First-principles data

CaO [Fm-3m], in shear on (110) along [1-10], other stresses relaxed by DFT (r2SCAN) -> shear modulus (at small strain) 86 GPa
ZrAl3 [I4/mmm], D023 structure, in shear on (010) along [100], other stresses relaxed by DFT (r2SCAN) -> shear modulus (at small strain) 112 GPa
tetragonal In [I4/mmm], body-centred tetragonal structure, in shear on (011) along [11-1], other stresses relaxed by DFT (r2SCAN) (remark: in r2SCAN the structure is unstable, or nearly so, even before it's strained) -> shear modulus (at small strain) 4.7 GPa
cubic CoSi$_{2}$ [Fm$\bar{3}$m], fluorite-type structure, in shear on (110) along [001], other stresses relaxed by DFT (r2SCAN) -> shear modulus (at small strain) 104 GPa
rhombohedral Sb$_{2}$Te$_{3}$ [R$\bar{3}$m], tetradymite structure, in shear on (0001) along [2-1-10], other stresses relaxed by r2SCAN+rVV10 -> shear modulus (at small strain) 16.3 GPa
Si [P63/mmc], hexagonal-diamond structure, in shear on (0001) along [2-1-10], other stresses relaxed by DFT (r2SCAN) -> shear modulus (at small strain) 54 GPa
cubic CuI [F$\bar{4}$3m], in shear on (111) along [11-2], other stresses relaxed by DFT (r2SCAN) -> shear modulus (at small strain) 11.5 GPa
hexagonal Ru [P6$_{3}$/mmc], in shear on (10-11) along [-12-10], other stresses relaxed by DFT (r2SCAN) -> shear modulus (at small strain) 201 GPa